r²SCAN+rVV10 predicts that anatase TiO2 with 1 N for O and 1 F for O in 8 formula units (lowest arrangement found, stress-free, space group Cmm2) (remark: not checked against measurements) has an average Ti bond length of 1.946 Å and an effective coordination number (ECoN) of Ti of 5.8.
r²SCAN+rVV10 gives anatase TiO₂ co-doped with 1 La and 1 Ta on Ti sites per 8 formula units (lowest arrangement found, stress-free, space group P1) (remark: not checked against measurements) an average Ti bond length of 1.938 Å, an effective coordination number (ECoN) of Ti of 5.6, an average La bond length of 2.351 Å, an effective coordination number (ECoN) of La of 5.7, an average Ta bond length of 1.971 Å and an effective coordination number (ECoN) of Ta of 5.9.
r²SCAN+rVV10 gives α-PbO₂-type TiO₂ with 1 Zn substituted for Ti and 1 O vacancy per 12 formula units (lowest arrangement found, stress-free, space group P1) (remark: not checked against measurements; the α-PbO2-type cell's phonons weren't tested) an average Ti bond length of 1.930 Å, an effective coordination number (ECoN) of Ti of 5.3, an average Zn bond length of 1.993 Å and an effective coordination number (ECoN) of Zn of 5.
r²SCAN+rVV10 gives TiO₂ in the rutile structure with Ge occupying 1 of the Ti sites in 8 formula units ((001) film at 0% biaxial strain, space group C2/m) (remark: not checked against measurements) an average Ti bond length of 1.950 Å, a minimum first-shell bond length R_min of Ti of 1.883 Å, an effective coordination number (ECoN) of Ti of 5.9, a maximum displacement d_max of Ti from its ideal site of 0.10 Å, an average Ge bond length of 1.904 Å and a minimum first-shell bond length R_min of Ge of 1.888 Å.
r²SCAN+rVV10 gives perovskite SrTiO3 with 6 Y for Sr and 6 Al for Ti in 8 formula units (one quasi-random cell, stress-free, space group Pm) (remark: not checked against measurements) an average Ti bond length of 1.940 Å, a minimum first-shell bond length R_min of Ti of 1.909 Å, an effective coordination number (ECoN) of Ti of 6, a maximum displacement d_max of Ti from its ideal site of 0.02 Å and a maximum displacement d_max of O from its ideal site of 0.58 Å.
r²SCAN+rVV10 predicts that rutile TiO₂ ((101) film at -2% biaxial strain, space group P21/c) (remark: not checked against measurements) has an average Ti bond length of 1.941 Å, a minimum first-shell bond length R_min of Ti of 1.930 Å, an effective coordination number (ECoN) of Ti of 6, a maximum displacement d_max of Ti from its ideal site of 0.00 Å and a maximum displacement d_max of O from its ideal site of 0.03 Å.
r²SCAN+rVV10 predicts that rutile TiO₂–SiO₂ with (100) superlattice ordering (7 and 1 cation planes in turn, stress-free, space group P2/m) (remark: not checked against measurements) has an average Ti bond length of 1.947 Å, a minimum first-shell bond length R_min of Ti of 1.900 Å, an effective coordination number (ECoN) of Ti of 5.9, a maximum displacement d_max of Ti from its ideal site of 0.16 Å, an average Si bond length of 1.818 Å and a minimum first-shell bond length R_min of Si of 1.753 Å.
r²SCAN+rVV10 predicts that anatase TiO2 with 1 La for Ti and 1 Sb for Ti in 8 formula units (lowest arrangement found, stress-free, space group P1) (remark: not checked against measurements) has an average Ti bond length of 1.932 Å, an effective coordination number (ECoN) of Ti of 5.4, an average La bond length of 2.345 Å, an effective coordination number (ECoN) of La of 5.6, an average Sb bond length of 1.975 Å and an effective coordination number (ECoN) of Sb of 6.
r²SCAN+rVV10 predicts that anatase TiO2 with 1 Al for Ti and 1 interstitial Li in 8 formula units (lowest arrangement found, stress-free, space group P222) (remark: not checked against measurements) has an average Ti bond length of 1.948 Å, an effective coordination number (ECoN) of Ti of 6, an average Al bond length of 1.905 Å, an effective coordination number (ECoN) of Al of 6, an average Li bond length of 1.880 Å and an effective coordination number (ECoN) of Li of 4.
r²SCAN+rVV10 predicts that TiO₂ in the rutile structure with Nd on 1 of the Ti sites and H on 1 of the interstitial sites in 8 formula units (lowest arrangement found, stress-free, space group P1) (remark: not checked against measurements; the rutile cell is partly reconstructed) has an average Ti bond length of 1.925 Å, a minimum first-shell bond length R_min of Ti of 1.801 Å, an effective coordination number (ECoN) of Ti of 5.2, a maximum displacement d_max of Ti from its ideal site of 0.41 Å, an average Nd bond length of 2.324 Å and a minimum first-shell bond length R_min of Nd of 2.246 Å.
r²SCAN+rVV10 predicts that rutile TiO₂ with 1 Ti replaced by In and 1 by P in a supercell of 8 formula units (lowest arrangement found, stress-free, space group Cm) (remark: not checked against measurements) has an average Ti bond length of 1.939 Å, a minimum first-shell bond length R_min of Ti of 1.813 Å, an effective coordination number (ECoN) of Ti of 5.5, a maximum displacement d_max of Ti from its ideal site of 0.18 Å, an average P bond length of 1.659 Å and a minimum first-shell bond length R_min of P of 1.575 Å.
r²SCAN+rVV10 gives a Ruddlesden-Popper Sr₂TiO₄ supercell (4 f.u.) containing 2 La on the Sr sublattice and 2 Al on the Ti sublattice (lowest arrangement found, stress-free, space group Pmma) (remark: not checked against measurements) an average Ti bond length of 1.951 Å, a minimum first-shell bond length R_min of Ti of 1.935 Å, an effective coordination number (ECoN) of Ti of 5.9, a maximum displacement d_max of Ti from its ideal site of 0.04 Å and a maximum displacement d_max of O from its ideal site of 0.21 Å.